{"compound": "Hf2GeSiO8", "space_group": "I-4", "system": "V substituting for Hf (site 2 of 2), 1 in 4", "method": "LDA+U", "calculated gap between filled and empty levels [eV]": 1.772}
{"compound": "Fe2CoNi", "space_group": "P4/mmm", "method": "PBE", "net magnetic moment [μB/atom]": 1.58}
{"compound": "B20 CoGe", "system": "neutral germanium vacancy, 32-atom supercell, Ge-rich conditions", "method": "PET-OMat-S (machine-learned potential)", "formation energy [eV]": 1.41}
{"compound": "LaY2ScO6", "space_group": "R3", "system": "substitutional zirconium impurity at the yttrium site (site 2 of 2), substituted fraction x = 1/6", "method": "MACE-MPA-0 (machine-learned potential)", "substitution energy [eV]": 0.47}